Simulation summary

- hexagonal ScRuGe (P-62m), biaxial ε_∥ = -1.2%, (0001) plane: PET-OMat-S (machine-learned potential) volume per atom 16.3 Å^3/atom
- orthorhombic CoNiGeSi (Pmmm), external pressure of 9 GPa: DFT (PBEsol) longest Ge bond length in the first coordination shell 2.428 Å, relative volume change -4.083 %
- SnGeSi3 (R3m), -1% biaxial strain in the (0001) plane: DFT (PBEsol) lattice strain perpendicular to the (0001) planes 0.482 %
- rocksalt TiB (Fm-3m): DFT-LDA electronic density of states near the Fermi level (within about 0.2 eV) 0.616 states/eV per atom, Fermi-surface average of v_F 5.640 10⁵ m/s
- Ta3NbN4 (C2), +1.12% shear strain between [010] and [100]: r2SCAN meta-GGA (remark: doubtful) electron effective mass 0.52 m0
- V2MnCoAs2 (R3m): PBE+U calculated bandgap 0.62 eV
- Bi2SeTe2, nanosheet: DFT (PBEsol) calculated direct gap E_g,dir 1.239 eV
- rhombohedral CePbAl2O6 (R32), biaxial ε_∥ = -3.6%, (0001) plane: SevenNet-l3i5 (machine-learned potential) ΔE vs. the undeformed cell 37.45 meV/atom, mean in-plane stress σ_∥ (positive = tensile) -15.65 GPa
- YScSi2O7 (C2), +1.5% biaxial strain in the (001) plane: DFT (PBE) electron effective mass 2.18 m0
- ilmenite-type MnSnO3 (R-3), biaxial ε_∥ = +3%, (0001) plane: HSE06 hybrid DFT highest spin moment of any atom 4.582 Bohr magnetons
- tetragonal ordered Hf0.75Ti0.25O2 (P-4m2), external pressure of 8 GPa: PBE0 calculated direct gap E_g,dir 4.565 eV
- Mg2GeSiN4 (Pc): PET-OMat-S (machine-learned potential) bulk modulus B 157 GPa